{"compound": "NiFrBr3", "space_group": "P63/mmc, No. 194", "system": "neutral bromine antisite on the nickel site (BrNi), 30-atom simulation cell", "method": "hybrid DFT (HSE06)", "theoretical widest gap in the density of states around EF [eV]": 1.702, "theoretical HOMO-LUMO gap [eV]": 1.481, "total spin moment ms of the cell [μB]": 13, "largest on-site spin moment [μB]": 1.644}
{"compound": "Cs2Na3LiAs2", "space_group": "Pm", "system": "neutral Cs vacancy (site 2 of 2), 32-atom cell", "method": "hybrid DFT (HSE06)", "theoretical widest gap in the density of states around EF [eV]": 0.660, "theoretical HOMO-LUMO gap [eV]": 0.126, "largest on-site spin moment [μB]": 0.220}
{"compound": "In6PAs5", "space_group": "R3, No. 146", "system": "neutral arsenic antisite on the phosphorus site (AsP), 48-atom simulation cell", "method": "hybrid DFT (HSE06)", "theoretical widest gap in the density of states around EF [eV]": 0.631, "theoretical HOMO-LUMO gap [eV]": 0.631}
{"compound": "CdI2-type silicon disulfide", "system": "ruthenium-for-silicon substitution (RuSi), 1/9 substitution", "method": "DD-r²SCANH", "remark": "doubtful: the run may have ended in a false, metastable or unconverged electronic or spin state", "theoretical widest gap in the density of states around EF [eV]": 0.953, "theoretical HOMO-LUMO gap [eV]": 0.000}